PbSi5C6 [P3m1, #156]
functional: GGA-PBE
cell parameter a: 3.194 angstrom
unit-cell edge length c: 15.88 angstrom

PbFBr [P4/nmm, #129]
functional: GGA-PBEsol
cell parameter a: 4.142 angstrom
unit-cell edge length c: 7.548 angstrom
measured: a = 4.18, c = 7.59 Å (PbFCl type)

indium(III) nitride, Hg dopant on an In site (Hg_{In}), substituted fraction x = 1/18
functional: r²SCAN
cell parameter a: 3.553 angstrom
unit-cell edge length c: 5.760 angstrom
⟨dNN⟩ (dopant site, 4-fold coordination): 2.297 angstrom
atomic volume change ΔΩ/Ω0: 0.678 %

Hf2CN [R-3m, #166], P dopant on a C site (P_{C}), 6.25% P doping
functional: GGA-PBEsol
cell parameter a: 3.240 angstrom
unit-cell edge length c: 15.86 angstrom
⟨dNN⟩ (dopant site, 6-fold coordination): 2.426 angstrom
atomic volume change ΔΩ/Ω0: 1.409 %

HfRuP [P31m, #157], S dopant on a P site (S_{P}) (next to 6 Hf and 3 Ru), substituted fraction x = 1/9
functional: r²SCAN
cell parameter a: 6.371 angstrom
unit-cell edge length c: 3.792 angstrom
⟨dNN⟩ (dopant site, 9-fold coordination): 2.616 angstrom
atomic volume change ΔΩ/Ω0: -0.210 %

Ga4SbAs3 [P3m1, #156]
functional: GGA-PBEsol
cell parameter a: 4.092 angstrom
unit-cell edge length c: 13.46 angstrom

PtNi2 [P-3m1, #164]
functional: GGA-PBEsol
cell parameter a: 2.629 angstrom
unit-cell edge length c: 6.154 angstrom

PbSiC2 [P-4m2, #115], Ge dopant on a Si site (Ge_{Si}), substituted fraction x = 1/8
functional: GGA-PBE
cell parameter a: 3.398 angstrom
unit-cell edge length c: 4.930 angstrom
⟨dNN⟩ (dopant site, 4-fold coordination): 2.042 angstrom
atomic volume change ΔΩ/Ω0: 0.998 %